Q: What does CCSD(T)//PBE0-D3(BJ) give for the gas-phase reaction Ge(OAc)2 → Ge(OAc) + OAc (remark: not checked against measurements; the program warned about an electronic state)?
A: The BDE_298 is 406.8 kJ mol⁻¹.

Q: What does CCSD(T)//PBE0-D3(BJ) give for the gas-phase reaction CrCp2 → CrCp + Cp (remark: not checked against measurements; a ground state's spin is unsure; the program warned about an electronic state)?
A: The BDE_298 is 430.2 kJ mol⁻¹.